First-principles data

## VNiSi (space group F-43m)
PBEsol results
longitudinal speed of sound in a polycrystal: 7.112 km/s
transverse speed of sound in a polycrystal: 3.728 km/s
elastic Debye temperature: 524.4 K